## Na2LaYS4 (P2/m)
SevenNet-0 (machine-learned potential) results
B$_{0}$: 42 GPa